First-principles data

DFT-HSE06 run on Ga substituting for As near the interface of HfO2 on GaAs(110), d = 5.2 Å from interface 1 on the GaAs side, upper GaAs (110) face contacting HfO2, 4×Ga coordination (remark: one site in one model; one charge is only metastable; its depth differs with its charge; this method missed its lab check) finished: Fermi level position above the GaAs VBM where the stable charge state changes between +2 and +1 = -0.11 eV, (+2/+1) charge transition level below the CBM of GaAs = 1.36 eV, E(+2/+1) − EV, with EV of amorphous HfO2 = 3.32 eV, energy from the +2/+1 transition level up to the amorphous HfO2 CBM = 2.24 eV
DFT-r2SCAN run on a Ga dangling bond (backed by two As and one O) with Si in place of the Ga near the interface of Al2O3 on Ga-terminated GaAs(001), 0.5 Å into the GaAs from interface 2, the lower cation-terminated (001) face of GaAs against Al2O3 (remark: one site in one model; one charge is only metastable; the same calculation in HSE06 missed its lab check) finished: Fermi level position above the GaAs VBM where the stable charge state changes between +2 and +1 = -0.42 eV, Fermi level position above the GaAs VBM where the stable charge state changes between 0 and -2 = 1.57 eV